Computed values

| compound | space group | case | functional | remark | result |
|---|---|---|---|---|---|
| Ti3Mn3Sn2 | P-6m2, No. 187 | -0.5% uniaxial strain parallel to [0001] | GGA-PBE | doubtful | calculated bandgap 0.00 eV |
| GaB5N5P | P3m1, No. 156 | - | optB88-vdW | - | electronic density of states near the Fermi level (within about 0.4 eV) 0.211 states/eV per atom |
| ordered Ge0.375Si0.625 | Amm2, No. 38 | biaxial ε∥ = +4.5%, (001) plane | GGA-PBEsol | - | strain energy Es 36.36 meV atom⁻¹; mean in-plane stress σ∥ (positive = tensile) 5.864 GPa |
| Ru2CoNi | P2/m, No. 10 | - | LAK | - | electronic density of states near the Fermi level (within about 0.2 eV) 0.807 states/eV per atom; Fermi-surface average of vF 4.042 10⁵ m/s; spin polarisation of the electronic states near the Fermi level -25.99 %; largest local magnetic moment (spin contribution) 2.188 μB |
| GaBAs2 | P-4m2, No. 115 | - | PET-OMAD-S (machine-learned potential) | - | ΔEf 0.01 eV/atom |
| Pb8Cd2S5Te5 | Cm | -1% uniaxial strain along [100] | GGA-PBE | - | longest Cd bond length in the first coordination shell 2.931 angstrom; mean ε_trans 0.144 % |
| ZrSnSe2Te2 | - | sheet, +1.5% biaxial strain in its plane | GGA-PBEsol | - | electronic density of states near the Fermi level (within about 0.2 eV) 0.277 states/eV per atom; strain energy Es 3.869 meV atom⁻¹; average in-plane stress σ2D (+ tensile, − compressive) 0.938 N/m |
| TaRuCoNi | F-43m, No. 216 | - | GGA-PBEsol | doubtful | spin polarisation of the electronic states near the Fermi level -74.88 % |
| BaTi2SnO6 | P4/mmm, No. 123 | - | PW91 | - | calculated direct gap Eg,dir 1.066 eV |
| Li2TaNbO6 | R3, No. 146 | - | HSE06@PBE | - | calculated bandgap 6.00 eV |
| ThCr2Si2-type LaPd2As2 | - | - | GGA-PBE | - | electronic density of states near the Fermi level (within about 0.2 eV) 0.337 states/eV per atom |
| Li2NbBiO6 | R-3, No. 148 | - | r²SCAN | - | calculated bandgap 1.45 eV |